{"formula": "Sr2CuGe2O7", "sg": "P-42_1m", "xc": "r²SCAN", "in-plane (ab) hole effective mass [mₑ]": 7.3}
{"formula": "C8H6N4O2", "sg": "P21/c", "xc": "r²SCAN+rVV10", "hole mass along the a-axis [mₑ]": 0.97}